Calculated properties

Q: What does rVV10 give for trigonal Pt₃Se₄Te₂ in P3̄m1, #164?
A: The second-order elastic constant C33 is 40.45 GPa, the second-order elastic constant C44 is 22.78 GPa and the Poisson's ratio νH in the Hill approximation is 0.278.

Q: What does optPBE-vdW give for hexagonal Cu₃Y₃SiGe₂ in P6̄2m, #189?
A: The E_f is -0.65 eV atom⁻¹.

Task: estimate the PBEsol result for orthorhombic In₂Ca₂I₅Cl in Amm2, #38.
Answer: K0 20 GPa

Q: What does LDA give for ScZrRuRh in F-43m (remark: without LO-TO splitting)?
A: The top zone-centre optical mode is 257 cm-1.

Task: estimate the r²SCAN+rVV10 result for Nb2Ni in Fmmm.
Answer: volume per atom 15.3 Å3/atom

Task: estimate the PBEsol result for trigonal Tl₂Lu₂SSe₃ in P3m1, #156.
Answer: lowest q = 0 optical phonon frequency ν_opt (minus sign if imaginary) 32.43 cm-1, relative permittivity εr (electronic contribution, averaged over directions) 8.699, mean long-wavelength refractive index 2.949 and linear birefringence (e-ray index minus o-ray index) 0.158

Task: estimate the PBEsol result for tetragonal sodium cadmium antimonide NaCdSb in P4/nmm, #129.
Answer: volume per atom 26.8 Å3/atom

Task: estimate the r²SCAN result for trigonal BaCaAu₂Ag₂ intermetallic in P3̄m1, #164.
Answer: a-axis length 4.788 Å, lattice parameter c 7.770 Å, ρ 8.472 g/cm³, mean NN distance 2.967 Å, distance from barium to the closest atom in its first coordination shell 3.578 Å and maximum first-shell Ba–neighbour separation r_max 3.885 Å

Task: estimate the AM05+SOC result for tetragonal Nb₃Au₂ intermetallic in I4/mmm, #139.
Answer: density of states N(E) averaged over approximately EF ± 0.2 eV 0.700 states/eV per atom

Q: What does rSCAN give for TiAuAl in F-43m?
A: The volume per atom is 18.6 Å3/atom.

Q: What does HSE06 give for NaCdPO4 in I-4?
A: The computed smallest valence-to-conduction band gap at the same k-point is 5.494 eV.

Q: What does r²SCAN give for rhombohedral SrCu₃ intermetallic in R3̄m, #166?
A: The computed energy band gap is 0.00 eV.

Task: estimate the HSE06 result for tetragonal ZnCuAgSiSe₄ in I4̄, #82.
Answer: E_f -0.51 eV atom⁻¹

Q: What does PET-OMAD-S (machine-learned potential) give for hexagonal ZrPtIn intermetallic in P6₃/mmc, #194?
A: The Hill shear modulus is 35.99 GPa, the aggregate Young's modulus Y (VRH) is 99.52 GPa, the second-order elastic constant C11 is 200.2 GPa, the second-order elastic constant C12 is 150.7 GPa, the second-order elastic constant C13 is 90.59 GPa and the second-order elastic constant C33 is 214.1 GPa.

Task: estimate the r²SCAN+D3(BJ)+SOC result for trigonal Mo₃TiS₆Te₂ in P3m1, #156.
Answer: density of states N(E) averaged over approximately EF ± 0.4 eV 0.174 states/eV per atom

Task: estimate the MACE-MPA-0 (machine-learned potential) result for tetragonal Cd₂SnSiBi₄ in I4̄2m, #121 (remark: without LO-TO splitting).
Answer: top zone-centre optical mode 260 cm-1

Task: estimate the HSE06 result for Fr2AsOCl3F2 in Cm.
Answer: computed energy band gap 3.68 eV

Q: What does HSE06 give for Ca2O2Cl3 in C2/m (-1% uniaxial strain along [100])?
A: The lowest q = 0 optical phonon frequency ν_opt (minus sign if imaginary) is 84.37 cm-1.

Task: estimate the PBEsol result for LaScRhSi2 in I-4m2 (remark: without LO-TO splitting).
Answer: top zone-centre optical mode 386 cm-1

Q: What does r²SCAN+SOC give for hexagonal Ba₂Ir intermetallic in P6₃mc, #186?
A: The density of states N(E) averaged over approximately EF ± 0.2 eV is 0.675 states/eV per atom.

Q: What does vdW-DF-cx give for trigonal BiSF in P3m1, #156?
A: The lowest q = 0 optical phonon frequency ν_opt (minus sign if imaginary) is 153.4 cm-1.

Q: What does r²SCAN give for HfScCu in I4mm (on the lattice of HfTiCu)?
A: The density of states N(E) averaged over approximately EF ± 0.2 eV is 1.224 states/eV per atom, the mean Fermi speed is 2.350 10⁵ m/s, the orientationally averaged unscreened plasma frequency is 3.664 eV, the unscreened plasma energy in the basal plane is 4.155 eV, the ωp ∥ c is 2.399 eV and the mean ρ0 × λ over crystal directions is 10.16 10⁻¹⁶ Ω m².

Task: estimate the CHGNet 0.3.0 (machine-learned potential) result for arsenopyrite-type iridium dinitride (+2.4% biaxial strain in the (010) plane) (remark: doubtful; without LO-TO splitting).
Answer: top zone-centre optical mode 881 cm-1

Q: What does HISS give for orthorhombic yttrium nickel boride YNiB₂ in Amm2, #38 (at 4 GPa)?
A: The lowest q = 0 optical phonon frequency ν_opt (minus sign if imaginary) is 151.3 cm-1.